First-principles data

Compound & Functional & d(N–H) in the adsorbate [angstrom] & Maximum Mo-O bond length within the adsorbate [angstrom] & d(O–H) in the adsorbate [angstrom] \\
\hline
Mo/N-terminated β-Mo2N(001) with adsorbed MoO(NH)(OH)Cl2 & rev-vdW-DF2 & 1.02 & 2.10 & 0.97 \\